DFT results

gaseous ZnCl2(NH3)⁺ (doublet, cation of: amminedichlorozinc) was studied in ωB97X-D3(BJ), where its center–ligand internuclear distance R(Zn–Cl) equals 2.198 Å, its Zn–N separation equals 1.977 Å, its Cl-Zn-Cl bond angle equals 76 degrees, its smallest Cl–Zn–N bond angle equals 141 degrees and its widest Cl–Zn–N angle equals 142 degrees.

gaseous ZnCl(O2CH) was studied in PBE0-D3(BJ), where its d_Zn-Cl (central atom-ligand bond) equals 2.080 Å, its d_Zn-O (central atom-ligand bond) equals 2.017 Å, its IAO atomic charge at the Zn center equals 1.40 e and its q_Bader(Zn), central atom equals 1.23 e.

gaseous ZnClI (name: chloroiodozinc) was studied in ωB97X-D3(BJ), where its Zn–Cl separation equals 2.092 Å, its Zn–I separation equals 2.389 Å and its ∠Cl–Zn–I equals 180 degrees.

Within ωB97X-D3(BJ), an intermediate formed when ZnCl₂ undergoes gas-phase ligand exchange with Al(C₂H₅)₃ to yield Zn(C₂H₅)Cl and Al(C₂H₅)₂Cl (S = 0, new bonds formed and old bonds not yet broken) is found to have an interatomic distance R(Zn-Cl) for the bond cleaved during the reaction of 2.33 Å, a Zn-Cl Mayer bond order (bond broken by the reaction) of 0.59, an interatomic distance R(Al-C) for the bond cleaved during the reaction of 2.22 Å, an Al-C Mayer bond order (bond broken by the reaction) of 0.43, a r(Zn–C) for the bond made in the reaction of 2.08 Å and a MBO(Zn–C) for the bond formed during the reaction of 0.67.

the reactant adduct in the vapor-phase ligand-exchange step SnCl₂ + Zn(C₂H₅)₂ → Sn(C₂H₅)Cl + Zn(C₂H₅)Cl (singlet state) was studied in ωB97X-D3(BJ), where its r(Zn–Cl) for the bond made in the reaction equals 2.92 Å and its MBO(Zn–Cl) for the bond formed during the reaction equals 0.11.

gaseous ZnCl(NEt2) was studied in PBE0-D3(BJ), where its d_Zn-Cl (central atom-ligand bond) equals 2.078 Å, its d_Zn-N (central atom-ligand bond) equals 1.798 Å, its IAO atomic charge at the Zn center equals 1.33 e and its q_Bader(Zn), central atom equals 1.08 e.

Within ωB97X-D3(BJ), gaseous ZnCl(dmp)⁺ (doublet, cation of: chloro(3-dimethylaminopropyl)zinc) is found to have a Zn–Cl separation of 2.076 Å, a center–ligand internuclear distance R(Zn–C) of 2.313 Å, a Zn–N separation of 1.989 Å, a ∠C–Zn–Cl of 119 degrees, a ∠C–Zn–N of 87 degrees and a ∠Cl–Zn–N of 154 degrees.

Within ωB97X-V, the product complex for the gas-phase ligand-exchange reaction MoOCl₄ + Zn(C₂H₅)₂ → MoO(C₂H₅)Cl₃ + Zn(C₂H₅)Cl (singlet state) is found to have a r(Zn–Cl) for the bond made in the reaction of 2.30 Å and a MBO(Zn–Cl) for the bond formed during the reaction of 0.56.